Computed values

Crystal & Space group & Theory & Nitrogen electric field gradient (Vzz) [×10²¹ V/m²] & η of the EFG at N & Unsigned quadrupole coupling constant (QCC) of N [MHz] & Highest nuclear quadrupole resonance frequency of nitrogen [MHz] \\
\hline
Sr9Bi3N2 & P-3m1 & r2SCAN+rVV10 & 0.11 & 0.00 & 0.052 & 0.039 \\